Calculated properties

Within r2SCAN, sodium lithium calcium iodide (NaLiCa2I6) in R3 is found to have an enthalpy of formation of -1.81 eV/atom.
cubic CsPbCl3 (-1% (001) biaxial strain) was studied in CHGNet 0.3.0 (machine-learned potential), where its elastic strain energy equals 1.175 meV per atom and its mean in-plane normal stress in the tension-positive convention equals -0.456 GPa.
calcium titanium hydride (CaTiH5) in Imma was studied in PBEsol, where its enthalpy of formation equals -0.19 eV/atom.
YCoC in P42/mmc was studied in HSE12s (remark: doubtful), where its atomic volume equals 16.1 Å³ per atom.
Within RPA@r2SCAN, tin mercury sulfide (SnHgS2) in P3m1 is found to have an enthalpy of formation of -0.41 eV/atom.
hafnium germanide (Hf5Ge3) in P6_3/mcm (-1% (0001) biaxial strain) was studied in PBEsol, where its electronic density of states near the Fermi level (within about 0.4 eV) equals 0.499 states/eV per atom, its elastic strain energy equals 4.508 meV per atom and its mean in-plane normal stress in the tension-positive convention equals -3.799 GPa.
intermetallic Pt2CoNiAl4 in P4mm was studied in PET-OMat-S (machine-learned potential), where its atomic volume equals 13.3 Å³ per atom.
Within PBEsol, BaCo2Cl6 in P-31m is found to have a magnetic moment of 0.67 μB/atom.